Simulation summary

GaP (F-43m), recoiling Ga atom, bonded to 4 P, 144-atom cell at 0 K, kicked about 3° off [110], 38° from pointing at a bonded neighbour, on a line that passes 0.2 Å from the Ga atom 3.9 Å ahead, one trajectory after a recoil of 14.3 eV by HSE06 on r2SCAN geometries (remark: not checked against measurements) => total formation energy of the relaxed residual defects 6.54 eV
hexagonal silicon carbide (SiC) (P63mc, no. 186), silicon recoil atom, 4H phase, 192-atom simulation cell at 0 K, primary knock-on atom at one of the nonequivalent lattice sites with 4 carbon neighbours, launched roughly 3° from [000-1] and 68° from head-on with a bonded atom, its line of flight missing the carbon atom 3.1 Å ahead by 0.2 Å by r2SCAN molecular dynamics (remark: not checked against measurements) => stored defect energy after relaxation (42.8 eV PKA) 6.54 eV, stored defect energy after relaxation (88.7 eV PKA) 23.08 eV
aluminium fluoride (AlF3), aluminum recoil atom, α-AlF3, 6 F neighbours, 176-atom supercell at 0 K, PKA direction [-0.28 1 -0.72 -0.28], 24° from the closest bond direction, impact parameter 0.8 Å with the F atom 1.6 Å ahead by r2SCAN molecular dynamics (remark: not checked against measurements) => stored defect energy after relaxation (74 eV PKA) 12.57 eV
Sb2Te3, recoiling Sb atom, tetradymite structure, bonded to 6 Te, 140-atom cell at 0 K, at r2SCAN+rVV10's lattice, kicked about 3° off the line of one of its bonds, towards that neighbour, 3° from pointing at a bonded neighbour, 54° from the c axis, on a line that passes 0.1 Å from the Te atom 3.0 Å ahead, one trajectory after a recoil of 14.3 eV by HSE06 on r2SCAN geometries (remark: not checked against measurements) => total formation energy of the relaxed residual defects 2.78 eV
hafnia (HfO2), hafnium recoil atom, monoclinic P2_1/c baddeleyite structure with a < b < c and β = 99°, CN = 7 (O), 192-atom cell, 0 K, knock-on direction [-0.66 0.46 -1], 10° off aiming at a bonded neighbour, line of flight 0.4 Å from the O atom 2.2 Å in front, one MD trajectory after a 61.6 eV recoil by PBEsol on r2SCAN geometries (remark: not checked against measurements) => total formation energy of the relaxed residual defects 12.09 eV
silicon dioxide (SiO2), silicon recoil atom, α-quartz structure, PKA coordinated by 4 O, 180-atom supercell, T = 0 K, recoil direction ~3° from [11-20] and 56° from the direction to a bonded neighbor, impact parameter 0.3 Å to the Si atom 4.9 Å ahead, single trajectory at a PKA energy of 35.7 eV by HSE06 on r2SCAN geometries (remark: not checked against measurements) => total formation energy of the relaxed residual defects 7.24 eV
cubic aluminum arsenide (AlAs) (F-43m, no. 216), aluminum recoil atom, 144-atom simulation box at 0 K, individual trajectory at recoil energy 10.9 eV, 4 bonded As neighbours, impulse along [0.27 -0.77 1] at 48° to the direction towards one of them, Al atom 3.9 Å forward along the recoil axis and 1.0 Å off it by PBEsol on r2SCAN geometries (remark: not checked against measurements) => total formation energy of the relaxed residual defects 4.61 eV
disilicon dinitride oxide (Si2N2O), silicon recoil atom, sinoite structure, c < b < a, PKA bonded to 3 N and 1 O, 200-atom cell, 0 K, recoil along [-0.32 1 -0.84], 36° from the nearest bond direction, impact parameter 1.0 Å to the O atom 3.6 Å ahead, single trajectory at E_PKA = 61.6 eV by PBEsol on r2SCAN geometries (remark: not checked against measurements) => total formation energy of the relaxed residual defects 6.09 eV